Computed values

Compound & Space group & System & Theory & avg. NN distance r$_{NN}$ [Å] & Distance between the top and bottom atomic planes of the slab [Å] & Closest atom–atom distance [Å] \\
\hline
InAl$_2$C (10$\bar{1}$0) surface & P6$_3$/mmc & 13.5 Å thick film & GGA-PBEsol & 2.235 & 12.26 & 1.972 \\